Computed values

e + BH2(SiH3) → SiH3 + BH2+ + 2e (dissociative ionization, gas phase) by B2GP-PLYP-D3(BJ)//ωB97X-D3(BJ) (remark: not checked against measurements) => thermochemical threshold at 0 K 11.78 eV
the gas-phase dissociative ionization e⁻ + SiH2(thf) → SiH2⁺ + THF + 2 e⁻, thf: tetrahydrofuran by PBE0-D3(BJ)//ωB97X-D3(BJ) (remark: not checked against measurements) => thermochemical threshold at 0 K 9.92 eV
electron-induced loss of a singly charged bromine cation from gas-phase BFBr2 leaving neutral BFBr and 2 free electrons by r2SCAN-D4//ωB97X-D3(BJ) (remark: not checked against measurements) => thermochemical threshold at 0 K 16.03 eV
gas-phase dissociative ionization e⁻ + SbPhCl2 → SbPhCl⁺ + Cl + 2 e⁻ by r2SCAN-D4//ωB97X-D3(BJ) (remark: not checked against measurements) => thermochemical threshold at 0 K 10.74 eV
gas-phase DEA reaction GeH2FCl + e⁻ → GeH2F + Cl⁻ by r2SCAN-D4//ωB97X-D3(BJ) (remark: not checked against measurements) => thermochemical threshold at 0 K 0.58 eV
the gas-phase ion-pair formation e⁻ + TiCl(OH)3 → Ti(OH)3⁺ + Cl⁻ + e⁻ by PBE0-D3(BJ)//ωB97X-D3(BJ) (remark: not checked against measurements) => thermochemical threshold at 0 K 8.01 eV
gas-phase dissociative ionization e⁻ + phenol → C6H5O (SMILES Oc1[c]cccc1) + H⁺ + 2 e⁻ by r2SCAN-D4//ωB97X-D3(BJ) => thermochemical threshold at 0 K 18.18 eV
gas-phase dissociative ionization e⁻ + MoCl3(PMe3) → MoCl3 + PMe3⁺ + 2 e⁻ by PBE0-D3(BJ)//ωB97X-D3(BJ) (remark: not checked against measurements; a ground state's spin is unsure) => thermochemical threshold at 0 K 9.14 eV
gas-phase dissociative electron attachment e⁻ + Si(nPr)F2 → Si(nPr)F + F⁻ by PBE0-D3(BJ)//ωB97X-D3(BJ) (remark: not checked against measurements) => thermochemical threshold at 0 K 2.00 eV
the gas-phase dissociative electron attachment e⁻ + NCl2Br → NClBr⁻ (as loosely held pieces) + Cl by r2SCAN-D4//ωB97X-D3(BJ) (remark: not checked against measurements) => thermochemical threshold at 0 K -0.91 eV
the gas-phase dissociative ionization e⁻ + W(vinyl)F5 → WF5⁺ + C2H3 + 2 e⁻ by B2GP-PLYP-D3(BJ)//ωB97X-D3(BJ) (remark: not checked against measurements) => thermochemical threshold at 0 K 11.50 eV
gas-phase dissociative electron attachment e⁻ + Si(NH2)(OMe) → Si(NH2) + OCH3⁻ by ωB97M-V//ωB97X-D3(BJ) (remark: not checked against measurements) => thermochemical threshold at 0 K 3.16 eV
gas-phase ion-pair formation e⁻ + InCl3(py) → InCl2(py)⁺ + Cl⁻ + e⁻, py: pyridine by r2SCAN-D4//ωB97X-D3(BJ) (remark: not checked against measurements) => thermochemical threshold at 0 K 6.94 eV
gas-phase DI channel e⁻ + IrFCl2 → 2e⁻ + IrFCl⁺ + Cl by PBE0-D3(BJ)//ωB97X-D3(BJ) (remark: not checked against measurements) => thermochemical threshold at 0 K 12.64 eV
gas-phase dissociative electron attachment e⁻ + GaH2(OiPr) → GaH(OiPr)⁻ + H by B2GP-PLYP-D3(BJ)//ωB97X-D3(BJ) (remark: not checked against measurements) => thermochemical threshold at 0 K 1.81 eV
electron-induced loss of a singly charged bromine cation from gas-phase TaClBr2 leaving neutral TaClBr and 2 free electrons by B2GP-PLYP-D3(BJ)//ωB97X-D3(BJ) (remark: not checked against measurements; a ground state's spin is unsure) => thermochemical threshold at 0 K 15.81 eV